CsHf2Rh8Sb2 (P4/mmm) by r2SCAN → magnetic moment 0.00 μ_B/atom
La2Pa2TiN5 (Immm) by r2SCAN → magnetic moment 0.10 μ_B/atom
BaMn₂Co₄Ge₂ (P4/mmm, #123) by r2SCAN (remark: the magnetic order is undecided) → magnetic moment 1.25 μ_B/atom
Mn3Al (Fm-3m) by r2SCAN → magnetic moment 0.94 μ_B/atom
Mg2Ti5N4 (P-3m1) by r2SCAN → magnetic moment 0.00 μ_B/atom
PdAg₇ (Fm-3m, #225) by r2SCAN → magnetic moment 0.00 μ_B/atom
copper germanate (Pmmn, #59) by r2SCAN+U+rVV10 → magnetic moment 0.00 μ_B/atom
SrLa₂ZnO₅ (I4/mcm, #140) by r2SCAN → magnetic moment 0.00 μ_B/atom
GeAsS₃Cl (C2/m, #12) by HSE06+D3 → magnetic moment 0.00 μ_B/atom
Tl2TaV5O16 (Pm) by r2SCAN → magnetic moment 0.00 μ_B/atom
BaZr4N5 (C2/m) by r2SCAN → magnetic moment 0.00 μ_B/atom
Ga₂Zr₇N₇ (P4/nmm, #129) by LDA → magnetic moment 0.00 μ_B/atom
Sc₂CoNi₂Si (Amm2, #38) by r2SCAN → magnetic moment 0.00 μ_B/atom
Cs3BC7 (C2221) by r2SCAN+rVV10 → magnetic moment 0.00 μ_B/atom
KCo₄Ga₅ (P4/nmm, #129) by r2SCAN+rVV10 → magnetic moment 0.00 μ_B/atom
NaHgZn2InTe5 (P212121) by r2SCAN+rVV10 → magnetic moment 0.00 μ_B/atom
LaIr₂Al₉ (I4₁/amd, #141) by r2SCAN → magnetic moment 0.00 μ_B/atom
Ba₃O₂ (R-3m, #166) by r2SCAN+rVV10 → magnetic moment 0.00 μ_B/atom
TiWBC (Cmcm) by r2SCAN → magnetic moment 0.00 μ_B/atom
AgSbO3 (C2/m) by SCAN → magnetic moment 0.00 μ_B/atom
MgBeF4 (Ia-3d) by r2SCAN → magnetic moment 0.00 μ_B/atom
NiAu2Tl3In3 (P-62m) by PBEsol → magnetic moment 0.00 μ_B/atom
NdNiGe (Pnma) by PBEsol (remark: 4f moments left out) → magnetic moment 0.00 μ_B/atom
Mg13GaTe7Se7 (R3) by HSEsol → magnetic moment 0.00 μ_B/atom